First-principles data

formula, system, theory, remark, result
a-SiO2 (4.1 OH/nm²), "reaction (O)2AlCl* + H2O → (O)2Al(OH)* + HCl (co-reactant's ligand exchange; following O-H* + AlCl3 → O-AlCl2* + HCl and then O-H* + O-AlCl2* → (O)2AlCl* + HCl; the grafted Al is bonded to two O and one OH of the surface), computational cell spanning 1.45 nm^2", rev-vdW-DF2//r²SCAN+rVV10, not checked against measurements; includes a rearrangement of the surface; one patch of a glass that a learned potential made, reactant adsorption energy (negative if bound) -1.28 eV
Ge(100)-(2×1):F with one F per dimer atom, "etch step (*Ge)2(*GeF)GeF + NH3(g) → (*Ge)2(*GeF)Ge(NH2) + HF(g) (NH3 replacing F), lateral cell size: 1.28 nm²", r²SCAN+rVV10, not checked against measurements, reactant adsorption energy (negative if bound) -0.94 eV; energy of the separated products relative to the separated reactants 0.24 eV; reaction energy from separated reactants to separated products at the most favorable site found 0.18 eV; reaction energy from separated reactants to adsorbed products -0.49 eV; E_des of the gaseous product 0.74 eV
β-Si3N4(0001) with 6.0 NH2 and 6.0 NH per nm², "etch step (*N)2(*NH)Si(CF3) + HF(g) → (*N)2(*NH)SiF + CHF3(g) (HF replacing CF3), 1.50 nm² cell", RPBE//r²SCAN+rVV10, not checked against measurements, reactant adsorption energy (negative if bound) -0.32 eV; energy of the separated products relative to the separated reactants -2.05 eV; reaction energy from separated reactants to adsorbed products -2.04 eV; E_des of the gaseous product -0.01 eV
Si(100)-(2×1):Cl with one Cl per dimer atom, "etch step (*Si)2(*SiCl)SiCl + H2O(g) → (*Si)2SiCl(OH) + *SiHCl (H2O breaking the Si-Si dimer bond), lateral cell size: 1.18 nm²", RPBE//r²SCAN+rVV10, not checked against measurements, reactant adsorption energy (negative if bound) 0.30 eV